We ran r²SCAN on migration of the helium interstitial in cobalt monosilicide (CoSi) in P2₁3 (at the highest saddle for diffusion in three dimensions, He next to 1 Co and 1 Si) and found that its energy ħω of the lower of the two He modes transverse to the diffusion path (frozen lattice) is 79 meV and its vibrational quantum of He for the higher of two modes orthogonal to the reaction coordinate (rigid host) is 100 meV.